Calculated properties

LaY2N3 (P-3m1)
functional: LDA
theoretical E_gap: 0.00 eV